CuInSnTe$_{4}$ (I$\bar{4}$) was studied in r²SCAN+SOC, where its E$_{f}$ equals -0.3 eV per atom.
Within MACE-MPA-0+D3(BJ) (machine-learned potential), AlOPSe$_{3}$ (P1) is found to have an arithmetic mean of the Voigt and Reuss shear moduli of 14.59 GPa, an E$_{VRH}$ of 36.90 GPa, a ν$_{H}$ of 0.265, a polycrystalline longitudinal elastic wave velocity v$_{l}$ of 3.506 km s⁻¹, a transverse elastic wave velocity in the polycrystal of 1.984 km s⁻¹ and a Debye characteristic temperature from elastic data of 230.3 K.